DFT results

## baddeleyite-type HfO₂, Al_Hf-N_O complex, charge +2, on the O site with 3 Hf at 2.04 to 2.14 Å, atom: Hf with 6 O at 2.03 to 2.22 Å and 1 N at 2.43 Å, 2.2 Å from the defect
r²SCAN results
ground-state Bader charge of Hf: 2.60 e
Bader charge difference Δq of Hf (defective minus pristine crystal): -0.05 e